[HSE] ordered Mg₀.₅Hg₀.₅O (R-3m): calculated electronic band gap = 3.30 eV
[HSE] BiBeHBO₄(OH) (P1): calculated electronic band gap = 5.43 eV
[HSE] PbPtF₆ (R-3m): calculated electronic band gap = 3.81 eV
[G0W0 with spin-orbit coupling] BaSrInNbO₆ (F-43m): calculated electronic band gap = 5.60 eV